Calculated properties

compound  case  functional  remark  segregation energy from a substitutional site in bulk CuAl2 (negative if bound) [eV]
Si substituting for Cu at the (211) twin boundary in θ-CuAl2  substituting on the most open Cu site, one solute atom per 0.74 nm²  r2SCAN meta-GGA  not checked against measurements  0.11